* Pb4S3Se [P21/m], (010) surface, 8.4 Å film: HSE06 ionization potential 4.99 eV
* CuNi₃Co₆ [Amm2]: HSE06 magnetic moment 1.43 μB per atom
* NbVMo2Se6Te2 [Imm2]: r2SCAN+D3(BJ) mass density 6.588 g/cc, avg. NN distance rNN 2.564 Å, lattice constant a 3.416 Å, lattice constant b 26.65 Å, lattice constant c 5.897 Å, average bond length from Nb to its 6 closest atoms 2.580 Å
* Li2Hf3ZrN6 [Cm]: PBEsol (remark: doubtful: it relaxed to a cell whose proportions differ from the given one's by over 8%) electron effective mass m* 0.61 m_e